[HISS + one-dimensional multiphonon theory with HSE06 coupling] zinc-blende GaAs in F-43m, N on As's site next to a vacancy of As, net spin 0 μB at charge +1 and 1 μB at charge 0 (remark: one charge is never the lowest (negative U); such values missed their lab check badly, and real capture can be far faster): direct multiphonon capture cross-section at 300 K (hole capture at charge 0) = 3.3e-17 cm²